Calculated properties

We ran r2SCAN molecular dynamics on the recoil ejection of H from the surface of (100) silicon substrate, originally bare with buckled dimers in a p(2×2) pattern, that has taken up 1.7 × 10¹⁴ HF/cm² (individual trajectory of hydrogen recoiling perpendicularly outward from 0.07 Å below the slab's highest atom, initial kinetic energy 3.681 eV, 1 H–Si bond to the surface, 0 K, 1.18 nm² cell) and found that its net potential-energy increase ΔE_p after 2.14 fs is 1.11 eV, its net potential-energy increase ΔE_p after 4.97 fs is 2.49 eV, its net potential-energy increase ΔE_p after 9.24 fs is 3.11 eV and its net potential-energy increase ΔE_p after 15.36 fs is 3.36 eV. When one impact of a neutral 14.3 eV Xe atom on bare (111) face of Pt (45° off-normal incidence, aimed along a line 1.63 Å from one top-layer Pt atom and 1.95 Å from another, substrate temperature 0 K, depths relative to the highest substrate atom, negative above it) is calculated with r2SCAN molecular dynamics (remark: one trajectory, not a mean), the net potential-energy increase ΔE_p after 1.3 fs is -0.06 eV, the net potential-energy increase ΔE_p after 16.5 fs is -0.10 eV, the net potential-energy increase ΔE_p after 30.6 fs is -0.12 eV, the net potential-energy increase ΔE_p after 44.7 fs is -0.04 eV, the net potential-energy increase ΔE_p after 59 fs is 0.36 eV and the net potential-energy increase ΔE_p after 73.5 fs is 1.43 eV. When one impact of a neutral 8 eV He atom on bare (100) face of W (perpendicular impact on a slab at 0 K, lateral offsets of 1.36 Å from an uppermost W and 1.23 Å from W lying 1.5 Å below the top, depth positive below the highest host atom) is calculated with r2SCAN molecular dynamics (remark: one trajectory, not a mean), the net potential-energy increase ΔE_p after 0.7 fs is 0.03 eV, the net potential-energy increase ΔE_p after 4 fs is 0.13 eV, the net potential-energy increase ΔE_p after 7.3 fs is 0.37 eV, the net potential-energy increase ΔE_p after 10.8 fs is 1.10 eV, the net potential-energy increase ΔE_p after 14.6 fs is 3.28 eV and the net potential-energy increase ΔE_p after 19.1 fs is 3.95 eV. We ran r2SCAN molecular dynamics on one impact of a neutral 25 eV Ar atom on MoS2 (monolayer) (incident along the normal, aimed at a point 0.1 Å from the highest Mo atom, on a line that passes 1.77 Å from S at the top and 1.80 Å from S at the top, slab at 0 K, depths below the host's highest atom, negative above it) (remark: one trajectory, not a mean) and found that its net potential-energy increase ΔE_p after 48.4 fs is 14.73 eV, its net potential-energy increase ΔE_p after 66.3 fs is 14.42 eV, its net potential-energy increase ΔE_p after 81.7 fs is 16.09 eV, its net potential-energy increase ΔE_p after 96.1 fs is 16.00 eV, its net potential-energy increase ΔE_p after 110 fs is 13.21 eV and its net potential-energy increase ΔE_p after 123.7 fs is 10.11 eV. When one impact of a neutral 75 eV Ar atom on bare monoclinic HfO2(-111) (incident along the normal, aimed at a point 0.1 Å from the highest Hf atom, on a line that passes 1.69 Å from O at the top and 0.10 Å from Hf 0.9 Å below the top, slab at 0 K, depths below the host's highest atom, negative above it) is calculated with r2SCAN molecular dynamics (remark: the pseudopotentials make the closest collision's repulsion too high; one trajectory, not a mean), the net potential-energy increase ΔE_p after 458.8 fs is 17.48 eV. When one impact of a neutral 25 eV Ar atom on bare (111) face of Cu (0° off-normal, 0 K slab, initial line of flight 0.71 and 1.90 Å from two Cu atoms of the top layer, depth z positive into the slab from the outermost host atom) is calculated with r2SCAN molecular dynamics (remark: one trajectory, not a mean), the net potential-energy increase ΔE_p after 161.2 fs is 11.53 eV. We ran r2SCAN molecular dynamics on the recoil ejection of F from the surface of rearranged form of amorphous SiO2 with F (single trajectory, topmost F bonded to 1 surface Si atom and given 8.741 eV of kinetic energy along the outward normal, 1.45 nm² supercell, T = 0 K) (remark: a learned potential made the glass) and found that its net potential-energy increase ΔE_p after 5.93 fs is 1.75 eV, its net potential-energy increase ΔE_p after 12.92 fs is 3.87 eV, its net potential-energy increase ΔE_p after 21.68 fs is 5.56 eV, its net potential-energy increase ΔE_p after 32.79 fs is 6.53 eV, its net potential-energy increase ΔE_p after 46.16 fs is 6.90 eV and its net potential-energy increase ΔE_p after 61.28 fs is 7.22 eV. When the recoil ejection of O from the surface of bare monoclinic ZrO2(-111) slab (outermost surface O, 2-fold coordinated to Zr, one run after a 10.6 eV kick straight out along the normal, lateral cell area 1.33 nm², 0 K) is calculated with r2SCAN molecular dynamics, the net potential-energy increase ΔE_p after 4.9 fs is 1.76 eV, the net potential-energy increase ΔE_p after 10.56 fs is 4.65 eV, the net potential-energy increase ΔE_p after 16.35 fs is 6.43 eV, the net potential-energy increase ΔE_p after 24.68 fs is 7.44 eV, the net potential-energy increase ΔE_p after 34.19 fs is 8.07 eV and the net potential-energy increase ΔE_p after 44.9 fs is 8.50 eV. We ran r2SCAN molecular dynamics on the recoil ejection of SiH2 from the surface of dimerized Si0.5Ge0.5(100) (2×1) precovered with one H per dimer atom and loaded with an additional 0.8 HCl per nm² (6.202 eV center-of-mass recoil of SiH2 along the outward normal, with its Si atom 1.84 Å below the highest atom and 2 Si-Si bonds to the substrate, cell area 1.22 nm², T = 0 K, one trajectory) and found that its net potential-energy increase ΔE_p after 8.61 fs is 0.88 eV, its net potential-energy increase ΔE_p after 18.56 fs is 2.51 eV, its net potential-energy increase ΔE_p after 29.89 fs is 3.87 eV, its net potential-energy increase ΔE_p after 48.21 fs is 5.05 eV, its net potential-energy increase ΔE_p after 79.01 fs is 5.36 eV and its net potential-energy increase ΔE_p after 114.21 fs is 5.44 eV. When one impact of a neutral 5 eV H atom on bare (110) face of Mo (perpendicular impact on a slab at 0 K, lateral offsets of 0.87 Å from an uppermost Mo and 0.84 Å from Mo lying 2.1 Å below the top, depth positive below the highest host atom) is calculated with r2SCAN molecular dynamics (remark: the total energy wasn't well conserved; one trajectory, not a mean; leaves out the loss to the electrons, which may be larger), the net potential-energy increase ΔE_p after 9.5 fs is -1.05 eV, the net potential-energy increase ΔE_p after 11.5 fs is 0.97 eV, the net potential-energy increase ΔE_p after 17.2 fs is -1.19 eV, the net potential-energy increase ΔE_p after 22.3 fs is -2.09 eV, the net potential-energy increase ΔE_p after 28 fs is -0.49 eV and the net potential-energy increase ΔE_p after 34.1 fs is -0.07 eV.